Calculated properties

r2SCAN+rVV10 gives the band of the symmetric Si-H stretch of SiH2 bonded to Ge and Si (one mode per cell) at the reacting site before the step SiH2* → SiH* + H* (bridging neighbouring atoms of two dimers in one row (Si and Ge)) on 2×1 Si(001) surface (clean except at the reaction site) (in-plane cell area of 2.4 nm²) a harmonic vibrational wavenumber ν̃ of 2155 1/cm, a Morse-corrected vibrational frequency of 2074 1/cm and a harmonic frequency ω of the deuterated analog (D for H) of 1542 1/cm.

r2SCAN+rVV10 predicts that a gain peak (mostly the O-H stretch of hydrogen-bonded OH bonded to Si; the highest in wavenumber of 3 such) in the infrared difference spectrum (after less before, reacting groups only, field normal to the surface, 20 cm-1 line width) of the step O-H* + Si(nPr)(OMe)3 → O-Si(nPr)(OMe)2* + MeOH on alpha-cristobalite SiO2 (101) surface carrying 4.9 × 10¹⁴ single silanols/cm² (in-plane cell area of 1.6 nm²) (remark: such values missed their lab check in r2SCAN+rVV10; the product may have lower forms) has a harmonic vibrational wavenumber ν̃ of 3632 1/cm.

r2SCAN predicts that C on O's site next to interstitial H in monoclinic HfO2 (space group P21/c) (charge +1, at a 3-fold site of O, C1 symmetry, local vibrational mode: the 2nd highest of 3, a bend or wag of H across its bond to C) has an ω_harm of 1371 1/cm, a harmonic wavenumber with deuterium substituted for the hydrogen atom of the defect of 1021 1/cm, a harmonic vibrational wavenumber after ¹²C → ¹³C isotopic substitution of the defect's C of 1368 1/cm and a ¹⁸O-labelled mode wavenumber in the harmonic approximation (label replacing one ¹⁶O at 1.53 Å from the C of the defect) of 1367 1/cm.

PBEsol at r2SCAN's lattice predicts that a C–C defect pair (C_Si–C_Si) in beta-Si3N4 (space group P63/m) (charge -2, Cs symmetry, local vibrational mode: the highest of 3 found about its light atoms, shared by the defect's C and C) (remark: further local modes may be missing) has a harmonic wavenumber for a supercell of 84 lattice sites with single-k-point sampling of 1217 1/cm.